Simulation summary

- O$_{3}$SnTi [P2$_{1}$/m], at a temperature of 300 K: r²SCAN+rVV10 3rd-order/2nd-order force ratio in percent for thermal displacements with classical statistics 15, percentage contribution of four-phonon processes to the scattering of heat-carrying phonons 15, wave-like tunneling share of κ$_{L}$ in percent 12
- α-Al$_{2}$BaGe$_{2}$: HSE06 with spin–orbit coupling undoped Seebeck coefficient at 300 K -8 uV/K, undoped Seebeck coefficient at 600 K -24 uV/K, undoped Seebeck coefficient at 900 K -29 uV/K